- Ti7Ge (Pm-3): DFT-LDA average DOS within approximately ±0.2 eV of the Fermi level 1.689 states/eV per atom
- Cu4Si (I4/m), +2.25% uniaxial strain along [001]: DFT-LDA average DOS within approximately ±0.2 eV of the Fermi level 0.253 states/eV per atom, E_strained − E_unstrained 2.088 meV per atom, uniaxial stress (tension positive) 2.969 GPa